{"formula": "H2S on clean diamond(100) with an (2×1) reconstruction of unbuckled dimers", "case": "associative (non-dissociative) adsorption at 0.99 nm⁻²", "xc": "ωB97M-V//r2SCAN+rVV10", "remark": "the same calculation in r2SCAN+rVV10 missed its lab check; at best metastable, as a reacted form is lower in r2SCAN+rVV10", "adsorbate binding energy Eb (more negative = stronger binding) [eV]": -0.31}
{"formula": "HF/β-Si3N4(0001) with 6.0 Cl nm⁻² and 6.0 NH nm⁻²", "case": "associative (non-dissociative) adsorption at 0.67 nm⁻²", "xc": "HSE06-D3//r2SCAN+rVV10", "remark": "not checked against measurements; at best metastable, as a reacted form is lower in r2SCAN+rVV10", "adsorbate binding energy Eb (more negative = stronger binding) [eV]": -0.17}
{"formula": "HF adsorbed on InP(100)-(2×2), ending in P dimers with one H each", "case": "coverage 0.72 per nm², intact", "xc": "HSE06-D3//r2SCAN+rVV10", "remark": "not checked against measurements", "adsorbate binding energy Eb (more negative = stronger binding) [eV]": -0.34}
{"formula": "RuF3 adspecies on the Al termination of RuAl(100)", "xc": "RPBE//rev-vdW-DF2", "remark": "the same calculation in rev-vdW-DF2 missed its lab check; some starts fell apart, so it may be short-lived", "adsorption energy ΔE_ads (exothermic negative) [eV]": -5.61, "formation energy with Ru(s), HF(g) and H2(g) as reference states [eV]": -1.84}
{"formula": "Cu(dmap)2 adsorbed on Al-terminated θ-CuAl2(001) precovered with 5.5 CH3 per nm²", "case": "1.83 nm² cell, dmap: 1-dimethylamino-2-propoxide", "xc": "r2SCAN+rVV10//rev-vdW-DF2", "remark": "the same calculation in rev-vdW-DF2 missed its lab check on clean surfaces; the surface itself rearranges; the layer rearranges into a higher form than its reference, and a lower one may exist", "adsorption energy ΔE_ads (exothermic negative) [eV]": -3.80}
{"formula": "TiBr4 on the silicon-terminated (021) surface of C49-phase TiSi2 (lattice parameters a < c < b)", "xc": "RPBE//rev-vdW-DF2", "remark": "the same calculation in rev-vdW-DF2 missed its lab check; some starts fell apart, so it may be short-lived", "adsorption energy ΔE_ads (exothermic negative) [eV]": 0.25, "formation energy with Ti(s), HBr(g) and H2(g) as reference states [eV]": -4.51}
{"formula": "C2H6 adsorbed on the Ir (111) facet", "xc": "optB88-vdW//rev-vdW-DF2", "remark": "the same calculation in rev-vdW-DF2 missed its lab check", "adsorption energy ΔE_ads (exothermic negative) [eV]": -0.32, "E_f (vs. CH4(g), H2(g)) [eV]": 0.39}
{"formula": "TaCl5 on hydroxylated α-cristobalite SiO2(101) with 4.9 Q3 silanols per nm²", "case": "associative (non-dissociative) adsorption at 0.61 nm⁻²", "xc": "rev-vdW-DF2//r2SCAN+rVV10", "remark": "the same calculation in r2SCAN+rVV10 missed its lab check", "adsorbate binding energy Eb (more negative = stronger binding) [eV]": -0.94}
{"formula": "W(NtBu)2(NMe2)2 adsorbed on bare Co(0001)", "case": "associative (non-dissociative) adsorption at 0.68 nm⁻²", "xc": "r2SCAN+rVV10", "remark": "this method missed its lab check; the program warned about an electronic state", "adsorbate binding energy Eb (more negative = stronger binding) [eV]": -2.61}
{"formula": "HfCp2Cl2 adsorbed on hydroxylated monoclinic ZrO2(-111), with 4.5 bridging OH per nm²", "case": "coverage 0.75 per nm², intact", "xc": "r2SCAN+rVV10", "remark": "not checked against measurements; partly dissociated, with a bond stretched by over 18%; at best metastable, as a reacted form is lower in r2SCAN+rVV10; a bond of the surface opens", "adsorbate binding energy Eb (more negative = stronger binding) [eV]": -1.54}
{"formula": "WOCl4 adsorbed on Si(111), with one H on each top Si atom", "case": "coverage 0.87 per nm², intact", "xc": "RPBE-D3//r2SCAN+rVV10", "remark": "not checked against measurements; the gap nearly closes, so it's sensitive to the cell and method", "adsorbate binding energy Eb (more negative = stronger binding) [eV]": -0.52}
{"formula": "EtOH adsorbed on fluorinated anatase TiO2(101), with 5.2 terminal F and 5.2 bridging F per nm²", "case": "associative (non-dissociative) adsorption at 0.86 nm⁻²", "xc": "rev-vdW-DF2//r2SCAN+rVV10", "remark": "not checked against measurements", "adsorbate binding energy Eb (more negative = stronger binding) [eV]": -0.54}
{"formula": "CH3CH2CH3 adsorbate on the silicon-terminated (112) face of tetragonal-phase WSi2", "xc": "optB88-vdW//rev-vdW-DF2", "remark": "the same calculation in rev-vdW-DF2 missed its lab check", "adsorption energy ΔE_ads (exothermic negative) [eV]": -0.40, "E_f (vs. CH4(g), H2(g)) [eV]": 0.94}
{"formula": "H2 adsorbed on the Mo(321) surface precovered with 7.2 × 10^14 C atoms/cm²", "case": "slab area 1.11 × 10⁻¹⁴ cm² per cell", "xc": "optB88-vdW//rev-vdW-DF2", "remark": "the same calculation in rev-vdW-DF2 missed its lab check on clean surfaces; the surface itself rearranges", "adsorption energy ΔE_ads (exothermic negative) [eV]": -0.45}
{"formula": "EtOH adsorbed on Ge(100)-(2×1), with one OH and one H on each dimer, and every OH on the same side of the row", "case": "coverage 0.78 per nm², intact", "xc": "r2SCAN+rVV10", "remark": "not checked against measurements", "adsorbate binding energy Eb (more negative = stronger binding) [eV]": -0.82}
{"formula": "CH3NC(CH3)NCH2 adsorbed on the Ru (10-11) facet", "xc": "optB88-vdW//rev-vdW-DF2", "remark": "the same calculation in rev-vdW-DF2 missed its lab check", "adsorption energy ΔE_ads (exothermic negative) [eV]": -3.68, "formation energy E_f with respect to gaseous CH4, NH3 and H2 [eV]": 2.35}
{"formula": "SiH4 adsorbed on Si-terminated ZrSi2(021) (axes c < a < b)", "xc": "RPBE//rev-vdW-DF2", "remark": "the same calculation in rev-vdW-DF2 missed its lab check", "adsorption energy ΔE_ads (exothermic negative) [eV]": 0.14}
{"formula": "Co(Me-amd)2 adsorbed on Al/Co-terminated CoAl(110)", "case": "Me-amd: N,N'-dimethylacetamidinate", "xc": "rev-vdW-DF2", "remark": "this method missed its lab check", "adsorption energy ΔE_ads (exothermic negative) [eV]": -3.69, "formation energy taking Co(s), CH4(g), NH3(g) and H2(g) as the reference states [eV]": 6.95}
{"formula": "Hf(NMe2)4 adsorbed on hydroxylated bixbyite In2O3(111), with 3.4 bridging OH per nm²", "case": "coverage 0.56 per nm², intact", "xc": "ωB97M-V//r2SCAN+rVV10", "remark": "not checked against measurements; at best metastable, as a reacted form is lower in r2SCAN+rVV10; a bond of the surface opens", "adsorbate binding energy Eb (more negative = stronger binding) [eV]": -2.58}
{"formula": "I2 adsorbate on the silicon-terminated (112) face of tetragonal-phase MoSi2", "xc": "RPBE//rev-vdW-DF2", "remark": "the same calculation in rev-vdW-DF2 missed its lab check", "adsorption energy ΔE_ads (exothermic negative) [eV]": -0.79, "E_f (vs. HI(g), H2(g)) [eV]": -0.72}
{"formula": "Si-terminated TiSi(210) slab with SiHBr3 adsorbed (bulk axes b < c < a)", "xc": "optB88-vdW//rev-vdW-DF2", "remark": "the same calculation in rev-vdW-DF2 missed its lab check; some starts fell apart, so it may be short-lived", "adsorption energy ΔE_ads (exothermic negative) [eV]": -1.76, "formation energy E_f with respect to gaseous HBr, SiH4 and H2 [eV]": -4.12}
{"formula": "SF6(ads) on bare monoclinic-phase HfO2(-111)", "case": "associative (non-dissociative) adsorption at 0.76 nm⁻²", "xc": "rev-vdW-DF2//r2SCAN+rVV10", "remark": "not checked against measurements", "adsorbate binding energy Eb (more negative = stronger binding) [eV]": -0.28}
{"formula": "(3-aminopropyl)triethoxysilane adsorbed on W(110), with half a layer of O in threefold hollows (2×1)", "case": "associative (non-dissociative) adsorption at 0.59 nm⁻²", "xc": "r2SCAN+rVV10", "remark": "not checked against measurements", "adsorbate binding energy Eb (more negative = stronger binding) [eV]": -2.24}
{"formula": "SiCl2 adsorbate on Ni-terminated δ-Ni2Si(100) (lattice axes b < a < c)", "xc": "RPBE//rev-vdW-DF2", "remark": "the same calculation in rev-vdW-DF2 missed its lab check", "adsorption energy ΔE_ads (exothermic negative) [eV]": -1.88, "formation energy E_f with respect to gaseous HCl, SiH4 and H2 [eV]": -1.96}
{"formula": "dicobalt hexacarbonyl tert-butylacetylene adsorbed on a free monolayer of WSe2", "case": "associative (non-dissociative) adsorption at 0.66 nm⁻²", "xc": "ωB97M-V//r2SCAN+rVV10", "remark": "not checked against measurements", "adsorbate binding energy Eb (more negative = stronger binding) [eV]": -0.95}
{"formula": "TiCl4 on GaN(0001) covered by Cl at three-quarters of a monolayer, counted per top Ga atom", "case": "associative (non-dissociative) adsorption at 0.95 nm⁻²", "xc": "ωB97M-V//r2SCAN+rVV10", "remark": "not checked against measurements; the slab has an unscreened polarization field", "adsorbate binding energy Eb (more negative = stronger binding) [eV]": -0.43}
{"formula": "HNMe2 adsorbed on bare TiN(111), ending in Ti", "case": "associative (non-dissociative) adsorption at 1.08 nm⁻²", "xc": "rev-vdW-DF2", "remark": "the same calculation in r2SCAN+rVV10 missed its lab check; at best metastable, as a reacted form is lower in r2SCAN+rVV10", "adsorbate binding energy Eb (more negative = stronger binding) [eV]": -1.20}
{"formula": "HCHO adsorbed on the clean α-Al2O3(0001) surface", "case": "associative (non-dissociative) adsorption at 0.73 nm⁻²", "xc": "HSE06-D3//r2SCAN+rVV10", "adsorbate binding energy Eb (more negative = stronger binding) [eV]": -1.71}
{"formula": "AlMe3 adsorbed on bare 4H-SiC(11-20)", "case": "associative (non-dissociative) adsorption at 0.93 nm⁻²", "xc": "RPBE-D3//r2SCAN+rVV10", "remark": "the same calculation in r2SCAN+rVV10 missed its lab check; counts from the monomer, though the vapour can be largely dimers", "adsorbate binding energy Eb (more negative = stronger binding) [eV]": -2.84}
{"formula": "TaCl5 adsorbed on bare NiAl(110)", "case": "coverage 1.08 per nm², intact", "xc": "r2SCAN+rVV10", "remark": "this method missed its lab check", "adsorbate binding energy Eb (more negative = stronger binding) [eV]": -1.76}
{"formula": "iPrOH adsorbed on hydroxylated rutile SnO2(110), with 4.7 terminal OH and 4.7 bridging OH per nm²", "case": "associative (non-dissociative) adsorption at 0.78 nm⁻²", "xc": "HSE06-D3//r2SCAN+rVV10", "remark": "not checked against measurements; depends on the slab's thickness", "adsorbate binding energy Eb (more negative = stronger binding) [eV]": -0.82}
{"formula": "CF2(ads) on Si0.5Ge0.5(100)-(2×1)-H, with two H per dimer, one on each atom", "case": "associative (non-dissociative) adsorption at 0.82 nm⁻²", "xc": "RPA@PBEsol//r2SCAN+rVV10", "remark": "not checked against measurements; one random arrangement of the alloy; at best metastable, as a reacted form is lower in r2SCAN+rVV10", "adsorbate binding energy Eb (more negative = stronger binding) [eV]": -0.03}